DFT results

LiRbSiP2 (P4_222) by r²SCAN+rVV10, harmonic -> frequency of the lowest-lying optic mode at the Brillouin-zone centre (r²SCAN, imaginary taken as negative) 45 1/cm, highest Γ-point phonon frequency without LO-TO splitting (r2SCAN) 511 1/cm, ω_min at cell-doubling q-points (r2SCAN, negative if imaginary) 25 1/cm, largest imaginary phonon frequency (r2SCAN, given as negative, 0 if none) 0 1/cm, ω_max (r2SCAN) 511 1/cm, mean phonon wavenumber at the r²SCAN level 254 1/cm
Re3KO2N4 (Cm) by r²SCAN+rVV10 -> calculated band gap Eg 0.64 eV
Co4NaCsAs4 (P4/mmm) by PBEsol -> heat of formation -0.39 eV atom⁻¹
CdPbCs2Br6 (Fm-3m) by r²SCAN+rVV10 -> average volume per atom 36.7 Å^3/atom
FeAu(CN)2 (R3m) by r²SCAN -> magnetization M 0.50 μ_B/atom
IrNaGe4 (I4/mcm), spin polarisation off by r²SCAN -> heat of formation -0.13 eV atom⁻¹
ScKCs2Br6 (I4/m) by r²SCAN+rVV10, harmonic -> frequency of the lowest-lying optic mode at the Brillouin-zone centre (r²SCAN, imaginary taken as negative) 20 1/cm, highest Γ-point phonon frequency without LO-TO splitting (r2SCAN) 247 1/cm, ω_min at cell-doubling q-points (r2SCAN, negative if imaginary) -12 1/cm, largest imaginary phonon frequency (r2SCAN, given as negative, 0 if none) -12 1/cm, ω_max (r2SCAN) 280 1/cm
ordered Ba0.5Sr0.5S2 (C2) by r²SCAN+rVV10 -> calculated band gap Eg 1.81 eV
MnGeO3 (Pnna) by r²SCAN+U -> calculated band gap Eg 2.00 eV
IrBa2O4 (I4/mmm) by HSE06+D3 -> crystallographic density Dx 8.53 g cm⁻³
Ir4La3Si4 (Immm) by PBE -> heat of formation -0.99 eV atom⁻¹
BaPt6B4 (P6/mmm) by r²SCAN -> crystallographic density Dx 12.85 g cm⁻³, formation energy ΔEcp relative to the most competing phases 64 meV/atom, atomisation energy per atom 5.97 eV atom⁻¹, DOS at EF 0.22 per eV per atom
CsNaSiO3 (C2/m) by r²SCAN -> magnetization M 0.00 μ_B/atom
IrCsO4 (C2/c) by r²SCAN -> average volume per atom 21.1 Å^3/atom
MnCrB2O6 (P-1) by PBE -> largest local moment 3.29 Bohr magnetons, Js 0.00 T, lowest energy among non-FM spin configurations, referenced to FM -26 meV per magnetic atom
MoTiMn2O6 (R3) by r²SCAN+U -> calculated band gap Eg 1.38 eV
Li3MgNi4O8 (R-3m) by r²SCAN -> crystallographic density Dx 4.95 g cm⁻³, formation energy ΔEcp relative to the most competing phases 27 meV/atom, atomisation energy per atom 4.65 eV atom⁻¹, DOS at EF 0.13 per eV per atom
Be2LaH7 (P1) by r²SCAN -> calculated band gap Eg 3.26 eV
Ir3HfB (Pm-3m) by PBE -> average volume per atom 14.4 Å^3/atom
BiAuNa2 (F-43m) by r²SCAN -> B0 32 GPa
IrTiSi (Pnma) by r²SCAN -> average volume per atom 14.5 Å^3/atom
CsGaSn2S6 (P1) by r²SCAN+rVV10 -> average volume per atom 27.1 Å^3/atom
BaAu3 (Pm-3m) by PBE -> heat of formation -0.28 eV atom⁻¹
RbNaGd2O4 (Cmcm) by PBE -> average volume per atom 16.8 Å^3/atom